Computed values

α-cristobalite SiO₂(101) surface with 4.9 single silanol groups/nm², reaction O-H* + BH3 → O-BH2* + H2 (first ligand exchange), computational cell spanning 1.63 nm^2 by transition-state theory on rev-vdW-DF2//r2SCAN+rVV10 (remark: r2SCAN+rVV10 missed its lab check on barriers) -> log10 surface reaction rate constant (s⁻¹, from the adsorbed state, 300 °C) 5.5, log10 surface reaction rate constant (s⁻¹, from the adsorbed state, 400 °C) 6.4